| Crystal | Space group | System | Functional | Remark | Result |
|---|---|---|---|---|---|
| Rb2ZrTe3 | P21/c, No. 14 | - | AMSET without the carriers' screening of phonons (r2SCAN's bands fitted to HSE06's, with spin-orbit coupling) | - | ratio of POP to total scattering rate for electrons in the pristine crystal at T = 600 K 89 %; AMSET peak σS² along the most favourable axis divided by σS² along the least favourable axis at equal n-type doping and 600 K 104.9; AMSET-calculated best-axis power factor (PF) at 600 K, maximized over electron concentration 12.2 μW/(cm K²); electrical conductivity at an electron concentration of 10¹⁹ cm⁻³ and 600 K (AMSET) 11 S/cm; electron mobility at n = 10¹⁹ cm⁻³ and 600 K (AMSET) 7 cm2/V·s |
| spinel cadmium ferrite | Fd-3m, No. 227 | - | r²SCAN | - | mean atomic volume 11.8 A^3/atom |
| TlCuTiS3 | Cmcm, No. 63 | - | r2SCAN+rVV10 | - | shear modulus G 32 GPa; modulus of elasticity 80 GPa |
| Zr3GeO8 | I-42m, No. 121 | - | HSE06, on the structure from r2SCANh | - | ε_∞ (HSE06) 4.49 |
| SrSn2P2 | R-3m, No. 166 | - | r2SCAN+rVV10 | without scattering by electrons | r2SCAN phonon thermal conductivity in the a direction at 300 K from Boltzmann transport theory 8.26 W m⁻¹ K⁻¹; κ_L along b at 300 K (r2SCAN, phonon BTE) 8.26 W m⁻¹ K⁻¹; lattice thermal conductivity along [001] at 300 K obtained by solving the BTE with r2SCAN force constants 4.75 W m⁻¹ K⁻¹; directionally averaged lattice thermal conductivity κ_l at 300 K for a monoisotopic composition (Peierls–Boltzmann equation, r2SCAN) 7.62 W m⁻¹ K⁻¹; LTC in the direction of easiest heat flow at 300 K from the phonon Boltzmann equation at the r2SCAN level 8.26 W m⁻¹ K⁻¹ |
| Mg2Sn2As3P (11-1) surface | C2, No. 5 | - | r²SCAN | - | surface formation energy 0.69 J m⁻² |
| Fe3NiP4 | Pm | element: Fe | r2SCAN, contact part | - | Fermi-contact part of the iron hyperfine field (HFF) 1.2 T |
| MoCr3 | Cmcm, No. 63 | - | r²SCAN | - | shear modulus G 118 GPa; modulus of elasticity 278 GPa |